When TiV2C3 (P-3m1) is calculated with r²SCAN, the G-modulus is 218 GPa and the modulus of elasticity is 527 GPa.

We ran r²SCAN on NiSn₂ (Fm3̄m) and found that its density ρ is 8.15 g cm⁻³, its formation energy ΔEcp relative to the most competing phases is 11 meV atom⁻¹, its cohesive energy per atom is 3.82 eV per atom and its total DOS at the Fermi energy is 0.37 per eV per atom.

We ran r2SCAN+rVV10 on ordered GaSe₀.₅S₀.₅ (P6₃mc) and found that its density ρ is 4.51 g cm⁻³, its formation energy ΔEcp relative to the most competing phases is 11 meV atom⁻¹ and its cohesive energy per atom is 3.67 eV per atom.

When a (110)-oriented La₄As₃ surface (I4/mmm) is calculated with r2SCAN+rVV10, the E_surf is 0.8 J m-2.

When Zn₄H₂SCl₄ (Cmc2₁) is calculated with HSE, the formation energy per atom is -0.9 eV per atom.

When a (103)-oriented Ti₃ON surface (Imm2) is calculated with r²SCAN, the E_surf is 1.6 J m-2.

We ran PBEsol, with the gap widened to HSE06's on cubic boron arsenide (F4̄3m) (carriers: holes) and found that its high-frequency dielectric constant with the band gap corrected to the HSE06 value is 8.8 and its static dielectric constant with the band gap corrected to the HSE06 value is 8.9.

We ran r2SCAN+rVV10 on K₂CaTe₂ (I4₁/acd) and found that its magnetic moment is 0.0 μB/atom.

We ran r2SCAN+rVV10 on HoMg₂S₃ (P3̄m1) and found that its G-modulus is 56 GPa and its modulus of elasticity is 139 GPa.

When Ba₃C₄N₂ (P2₁/c) (temperature: 900, bands: hse06, carriers: electrons, doping: 19) is calculated with AMSET without the carriers' screening of phonons (r2SCAN's bands fitted to HSE06's, with spin-orbit coupling), the AMSET electron drift mobility at T = 900 K is 1 cm2/V·s, the μe (AMSET, 900 K, second-best axis) is 1 cm2/V·s, the Fröhlich scattering fraction for electrons in the impurity-free crystal at 900 K is 97 %, the intrinsic electron–polar-phonon scattering rate at 900 K is 1386.8 per ps, the electron mobility at n = 10¹⁹ cm⁻³ and 900 K (AMSET) is 1 cm2/V·s and the electrical conductivity at an electron concentration of 10¹⁹ cm⁻³ and 900 K (AMSET) is 1 S/cm.

We ran r2SCAN+rVV10 on a (101)-oriented NaAg₂TaSeS₃ surface (Pmn2₁) and found that its E_surf is 0.3 J m-2.

When PdPtGa2 (P-3m1) is calculated with r²SCAN, the density ρ is 10.87 g cm⁻³, the cohesive energy per atom is 4.48 eV per atom and the total DOS at the Fermi energy is 0.24 per eV per atom.